When a surface Cu atom (bonded to 9 Cu, and to I of the adsorbate; level with the adsorbate-free surface's top heavy atom; one of 10 alike) beside reacted SnI4 (split into I2Sn (on Cu) and 2 × I (on Cu)) on bare Cu(111) slab (coverage 1.14 per nm²) is calculated with r2SCAN+rVV10 (remark: other products may be lower), the lower end of the Cu–Cu bond-length range is 2.49 Å, the Cu-Cu bond length (max) is 2.53 Å and the length of the Cu-I bond to the adsorbed species is 2.72 Å.